compound  symmetry  system  theory  remark  result
gaseous FeO(OH)2⁻  -  sextet, anion of: dihydroxooxoiron  PBE0-D3(BJ)//ωB97X-D3(BJ)  -  electronic energy of the quartet relative to the sextet 0.28 eV
amorphous Si3N4 with 4.3 NH2 and 4.3 NH per nm²  -  Co(CO)3(NO) adsorbed, 1.16 nm² cell  r²SCAN+rVV10  one patch of a glass that a learned potential made; the reference surface relaxed to a lower form; the slab has a lower form  change in the cell's dipole moment on adsorption (positive if its positive end points outward) -0.14 e Å; zero-point correction to the adsorption energy 0.02 eV; harmonic entropy of adsorption (250 °C, 1 bar) -169 J/(mol K)
NH2N* → NHN* + H* on Cu(111)  -  -  rev-vdW-DF2  this method missed its lab check  activation barrier from the adsorbed reactant 1.29 eV
4H-SiC  -  substitutional titanium on the carbon site, on the 2b site with 4 Si neighbours at a mean 1.88 Å, in the growth that favours it most, with chemical potentials relative to the elements of -1.56 eV for Ti and -0.54 eV for C  r²SCAN with HSE06 band edges  not converged with the cell's size; not checked against measurements  formation energy with Fermi level at valence band top (charge +2) 4.56 eV; formation energy with Fermi level at valence band top (charge +1) 6.19 eV; formation energy with Fermi level at valence band top (charge 0) 8.81 eV; formation energy with Fermi level at valence band top (charge -1) 11.86 eV; formation energy with Fermi level at valence band top (charge -2) 15.21 eV; formation energy with Fermi level in mid gap 7.70 eV
reaction Rh(cod)(Cp)* → Rh(cyclo[CCHCHCHCH])(cod)* + H* on Rh(211)  -  cod: 1,5-cyclooctadiene  harmonic transition-state theory on optB88-vdW//rev-vdW-DF2  the same calculation in rev-vdW-DF2 missed its lab check on barriers  log10 of the forward rate constant in s⁻¹ (200 °C) 8.1; log10 of the forward rate constant in s⁻¹ (300 °C) 9.1; log10 of the forward rate constant in s⁻¹ (400 °C) 9.7; log10 of the backward rate constant in s⁻¹ (300 °C, per site at unit coverages) -1.3; log10 of the reaction probability per collision from the gas (300 °C) 0.0
Si2CN4  No. 41  substitutional gadolinium on the silicon site  DD-RSH-CAM  this method missed its lab check on levels  zero phonon line (electron capture at charge 0) 5.68 eV; relaxation energy (electron capture at charge 0) 1.27 eV; mean phonon energy (electron capture at charge 0) 90 meV; classical barrier to nonradiative capture (electron capture at charge 0) 3.81 eV; emission peak if radiative (electron capture at charge 0) 4.40 eV; emission width at 300 K (electron capture at charge 0) 0.82 eV
Mo  Im-3m  Cu migration by the vacancy mechanism, on Mo's site, paired with a vacancy of Mo  DFT (r2SCAN)  this method missed its lab check on differences between solutes  activation energy of diffusion with equilibrium vacancies 4.22 eV; activation energy of diffusion at a fixed vacancy concentration 1.11 eV
antimony substituted for silicon at the coincidence interface joining the silicon-terminated (111) faces of CoSi2 and 3C-SiC  -  most stable site, one solute atom per 1.10 nm², matched at 9:13 surface cells, rotated by 13.9°, SiC strained by 1.5% and 1.5%  DFT (r2SCAN)  an idealized interface, with no sites tried inside the SiC  shortest Sb-Co distance from the solute 2.40 Å; shortest Sb-Si distance from the solute 2.46 Å; shortest Sb-C distance from the solute 3.25 Å; Bader charge of the Sb solute -0.06 e; Hirshfeld magnetic moment of the Sb solute 0.00 μB; Voronoi volume of the Sb solute 16.7 Å³
vacuum-separated Hf0.5Zr0.5O2 (010) slab containing 6 cation layers and constructed from the monoclinic structure (space group P21/c)  -  Hf and Zr in alternate planes, at +1.5% biaxial strain, bare  r²SCAN+rVV10  the same calculation in HSE06 missed its lab check; the k-mesh can miss a band edge  ionisation energy (from the bulk band edge, mean of both faces) 8.11 eV
a shorted capacitor of wurtzite Al0.67Sc0.33N (0001) between Hf-ended HfN(111) electrodes  -  8 cation planes thick, ordered alloy with zigzag chains of the rarer cation, rock-salt HfN strained to fit the film, abrupt single-domain model, planes counted from the interface that the polarization points away from  r²SCAN+rVV10  not checked against measurements  mean cation Bader charge in cation plane 7 2.22 e; mean cation Bader charge in cation plane 8 1.49 e
missing O atom with 2 H atoms added, near the boundary of amorphous Al2O3 on amorphous InGa3Zn2O8  -  5.2 Å into the amorphous Al2O3 from interface 1  HISS  one site in one model; a metastable level in HSE06; the passivant doesn't stay bonded at the defect; the same calculation in HSE06 missed its lab check  transition level above valence band of amorphous InGa3Zn2O8 (+3/+2) 0.75 eV
amorphous In-Ga-Zn oxide (In:Ga:Zn = 1:3:2)  -  In atom (bonded to 5 O; to 6 O without the defect; 2.76 Å from the defect) at interstitial H (charge -1; as H on metal; nearest metals Zn at 1.9 Å, In at 1.9 Å, Ga at 2.6 Å, In at 2.8 Å and Zn at 2.8 Å)  DFT (r2SCAN)  such values missed their lab check, which had only other elements; a learned potential made the glass; usually not the lowest form at this charge; includes a lasting rearrangement of the glass  quadrupole coupling C_Q of ¹¹⁵In 182 MHz; field-gradient asymmetry η 0.16
interstitial Cu atom in organosilicate glass (SiCOH) with CH3:Si = 1:1  -  charge +1, mean over cells' lowest sites  DFT (r2SCAN)  the glass is a bond-switching model  Bader charge of Cu 0.72 e; net spin moment 0 μB
an adatom of Mo on free-standing monolayer MoS2 (2H) under 4% biaxial tension  -  -  hybrid DFT (HSE06)  the same atoms are lower as another defect; such sites, shapes and spins missed their lab check  net spin moment (charge +1) 5 μB; net spin moment (charge -1) 1 μB
the reaction cyclo[CH2CH2CH2CHCH2CH2CHCH]* → cod* + H* on Al-terminated θ-CuAl2(001)  -  cod: 1,5-cyclooctadiene  RPBE//rev-vdW-DF2  the surface itself rearranges  activation barrier from the adsorbed reactant 1.31 eV
amorphous In-Ga-Zn-O (In:Ga:Zn = 1:1:2)  -  Zn atom (bonded to 4 O; to 5 O without the defect; 3.25 Å from the defect) at interstitial H (charge -1; as H on metal; nearest metals Ga at 1.7 Å, In at 1.9 Å, Zn at 2.7 Å, In at 3.1 Å and Zn at 3.2 Å)  DFT (r2SCAN)  not checked against measurements; a learned potential made the glass; usually not the lowest form at this charge; without the cell's charged background, about 0.2 eV higher per unit of positive charge; with the core hole its sign may differ  initial-state Zn 1s binding-energy shift (relative to its element's mean in the defect-free film) 0.16 eV; initial-state Zn 1s binding-energy shift (relative to the same atom without the defect) 0.34 eV
Si(111):H (1 H per top Si) after H → Cl exchange at 0.9 sites/nm²  -  recoil ejection of Cl from the surface, kick along the outward normal to the Cl atom, which has 1 Cl-Si bond to the surface and is outermost, 1.15 nm² cell at 0 K  r²SCAN molecular dynamics  this method missed its lab check on differences between elements' cohesive energies; from the kinematics of one elastic head-on hit from behind, so not a sputtering threshold  minimum He ion energy to give the threshold recoil 13.1 eV; minimum Ne ion energy to give the threshold recoil 5.15 eV; minimum Ar ion energy to give the threshold recoil 4.78 eV; minimum Kr ion energy to give the threshold recoil 5.70 eV; minimum Xe ion energy to give the threshold recoil 7.11 eV; minimum electron energy to give the threshold recoil 71.9 keV
vacant O site near the boundary between non-crystalline HfO2 and non-crystalline In2O3  -  1.3 Å into the amorphous In2O3 from interface 1, total charge +2, reaction: H in the O vacancy + H on a nearby anion → the vacancy + H2  HISS + transition-state theory with a kT/h prefactor  one path at one site in one model; the reactants have a lower arrangement; not checked against measurements  log10 of the zero-point-corrected forward rate per second (at 125 °C) 6.1; log10 of the zero-point-corrected forward rate per second (at 400 °C) 9.1
W(110) (clean surface)  -  C atom (bonded to 2 H and 2 C) of intact adsorbed (2,4-dimethylpentadienyl)(ethylcyclopentadienyl)ruthenium, coverage 0.88 per nm²  PBEsol ΔSCF on r²SCAN+rVV10 geometries  its lab check passed, but had no case like this; partly dissociated, with a bond stretched by over 18%  core-level C 1s binding energy (from the Fermi level, calibrated to one measured line) 285.03 eV
Ti2N  No. 136  cobalt interstitial defect  DFT (r2SCAN)  -  magnetic moment of Co 0.0 μB; relaxation volume 9.3 Å³; shortest Co-Ti distance 2.15 Å; shortest Co-N distance 2.60 Å
InGaZnO4 quenched into the amorphous state at 270 K ps⁻¹  -  Zn atom (bonded to 5 O; 3.03 Å from the defect) at interstitial H (charge +1; as a hydroxyl; nearest metals Ga at 2.3 Å, Ga at 2.7 Å, Zn at 2.7 Å, In at 2.8 Å and Zn at 3.0 Å)  DFT (r2SCAN)  such values missed their lab check; a learned potential made the glass  quadrupole coupling C_Q of ⁶⁷Zn 21.6 MHz; field-gradient asymmetry η 0.56
h-BN-like GaN with 8.33% Sc substitution on the cation sublattice, layers constrained to be planar  -  clamped to the wurtzite phase's (0001) plane at +2% biaxial strain, one quasi-random Ga44Sc4N48 cell  DFT (r2SCAN)  not checked against measurements  lattice constant a 3.277 Å; lattice constant c 4.861 Å
isolated neutral Zn–Ir atom pair  -  lowest electronic state found, relative to the separate atoms  scalar-relativistic r²SCAN  not checked against measurements  interaction energy (0.8 Å apart) 454.2 eV; interaction energy (0.9 Å apart) 272.5 eV
hydrogenated amorphous silicon nitride (SiN:H) with 20% H (modelled as Si44N62H26)  -  one NH3 molecule, at one cell's lowest site, centred 2 Å from the nearest atom of the undisturbed glass, closest contact N to H 1.86 Å  rev-vdW-DF2 on r²SCAN+rVV10 geometries  not checked against measurements; the glass is a bond-switching model; for the intact gas, which may also react with the glass  solution energy (from the free gas, negative if bound) -0.73 eV
oxygen vacancy near the GeO2/Ge(001) interface  -  1.9 Å into the amorphous GeO2 from interface 1, total charge 0, reaction: Ge-Ge + H2 → Ge-H + H-Ge  HISS + transition-state theory with a kT/h prefactor  one path at one site in one model; may include a change elsewhere in the stack; not checked against measurements  log10 of the zero-point-corrected forward rate per second (at 125 °C) -18.9; log10 of the zero-point-corrected forward rate per second (at 400 °C) -5.7; log10 of the zero-point-corrected reverse rate per second (at 125 °C) -13.7; log10 of the zero-point-corrected reverse rate per second (at 400 °C) -2.6
third intermediate in the aqueous cleavage of the Si-O bond of SiF3-OSiH3 (a cluster model of SiO2) by H2PO4⁻  -  3 further explicit waters, etchant at 1 mol/L, associative path; at this point: adduct  B3LYP-D4/C-PCM  -  Si-O distance (bond to the leaving group) 1.800 Å
Hf0.5Zr0.5O2 in the polar orthorhombic Pca2_1 structure doped with Ge at 6.25% of cation sites and containing uncompensated O vacancies at 3.12% of O sites  -  stress-free, one quasi-random Hf15Zr15Ge2O62 cell  DFT (PBEsol)  not checked against measurements  mean static permittivity (at fixed strain) 25.4; mean optical permittivity 5.40; static permittivity along the long axis a (at fixed strain) 24.3; static permittivity along b (at fixed strain) 25.4; static permittivity along the polar axis c (at fixed strain) 26.6
quartz (SiO2)  No. 154  substitutional fluorine on the oxygen site paired with a fluorine interstitial defect, charge -1, spin 1/2, about C1 symmetry, nucleus: F with 1 Si at 1.74 Å, part of the defect, 2.19 Å from the atom with the most spin  PBEsol on HSE06 geometries  this charge is never the stable one  net spin on the atom (in its Voronoi cell) 0.105 electrons
Ru(cymene) adsorbed on Ru(0001)  -  cymene: p-cymene  rev-vdW-DF2  -  shortest bond from adsorbate Ru to surface Ru 2.47 Å; longest Ru-C bond length within the adsorbate 2.33 Å; longest C-C bond length within the adsorbate 1.54 Å
perovskite SrTiO3 with 1 Hf for Ti in 4 formula units  -  (001) film clamped to the lattice of SrMoO3, space group P1  r²SCAN+rVV10  not checked against measurements; for one orientation of the dopants  mean bond length of Sr 2.744 Å; shortest bond of Sr 2.561 Å; effective coordination number of Sr 10.7; largest displacement of Sr from its ideal site 0.11 Å; mean bond length of Hf 2.058 Å; shortest bond of Hf 2.042 Å
W-doped Σ5 (210)[001] symmetric tilt grain boundary in fcc Ir  -  1.21 solute atoms per nm²  RPBE  the same calculation in r2SCAN missed its lab check  segregation energy from its most stable site in bulk Ir (negative if bound) (most stable site) -0.10 eV
amorphous HfO2 surface bearing 6.7 OH groups per nm²  -  tetrakis(tert-butoxo)hafnium adsorbed on a full inhibitor layer of acetic acid (bound by AcOH + OH* → C2H3O2* + H2O; 6.7 per nm²), 1.19 nm² cell, gas at 10 Pa  transition-state theory on r²SCAN+rVV10  not checked against measurements; crowded by its periodic images; one patch of a glass that a learned potential made; with estimated vibrations  log10 of the equilibrium fractional coverage by the intact molecule, ignoring reactions (250 °C) -8.8